Compound	Symmetry	Method	Result
Hf4FeSi	P4/mcc	r²SCAN	mean Bader charge (Hf) 0.80 e; mean Bader charge (Fe) -1.54 e; mean Bader charge (Si) -1.67 e
barium antimonate	Fddd	r²SCAN	mean Bader charge (Ba) 1.70 e; mean Bader charge (Sb) 3.02 e; mean Bader charge (O) -1.29 e
Sc5Si2Bi2	Cmce	r²SCAN	mean Bader charge (Sc) 1.47 e; mean Bader charge (Si) -2.06 e; mean Bader charge (Bi) -1.63 e
CrFeAlB2	Amm2	r²SCAN	mean Bader charge (Cr) 0.37 e; mean Bader charge (Fe) -0.10 e; mean Bader charge (Al) 1.75 e; mean Bader charge (B) -1.01 e
ordered Rb0.5Li0.5HgCl3	R-3	r²SCAN+rVV10	mean Bader charge (Rb) 0.89 e; mean Bader charge (Li) 0.91 e; mean Bader charge (Hg) 0.95 e; mean Bader charge (Cl) -0.62 e
Na3AuTe2	R-3c	r²SCAN+rVV10	mean Bader charge (Na) 0.84 e; mean Bader charge (Au) -0.54 e; mean Bader charge (Te) -0.99 e
PbZrCl6	C2/m	r²SCAN+rVV10	mean Bader charge (Pb) 1.39 e; mean Bader charge (Zr) 2.45 e; mean Bader charge (Cl) -0.64 e
La2Ni4CuSn3	P-4m2	r²SCAN	mean Bader charge (La) 1.54 e; mean Bader charge (Ni) -0.55 e; mean Bader charge (Cu) -0.23 e; mean Bader charge (Sn) -0.22 e
FeRuIrGa	F-43m	r²SCAN	mean Bader charge (Fe) 0.77 e; mean Bader charge (Ru) -0.38 e; mean Bader charge (Ir) -1.05 e; mean Bader charge (Ga) 0.65 e
MnSbS3	Pnma	r²SCAN+rVV10	mean Bader charge (Mn) 1.32 e; mean Bader charge (Sb) 1.29 e; mean Bader charge (S) -0.87 e
Zr3Fe8Al	P3m1	r²SCAN	mean Bader charge (Zr) 1.36 e; mean Bader charge (Fe) -0.59 e; mean Bader charge (Al) 0.61 e
SrBiO3	R-3	r²SCAN	mean Bader charge (Sr) 1.62 e; mean Bader charge (Bi) 2.16 e; mean Bader charge (O) -1.26 e
K3Pu2O7	Cmc21	r²SCAN+U	mean Bader charge (K) 0.86 e; mean Bader charge (Pu) 2.64 e; mean Bader charge (O) -1.12 e
(C2H5N4)(NO3)	Cc	r²SCAN+rVV10	mean Bader charge (C) 1.10 e; mean Bader charge (H) 0.39 e; mean Bader charge (O) -0.58 e; mean Bader charge (N) -0.48 e
BaLaFe2O6	P4/mmm	r²SCAN+U	mean Bader charge (Ba) 1.58 e; mean Bader charge (La) 2.19 e; mean Bader charge (Fe) 1.93 e; mean Bader charge (O) -1.27 e
Sc8Ge3BiTe4	R-3m	r²SCAN	mean Bader charge (Sc) 1.59 e; mean Bader charge (Ge) -1.95 e; mean Bader charge (Bi) -1.55 e; mean Bader charge (Te) -1.33 e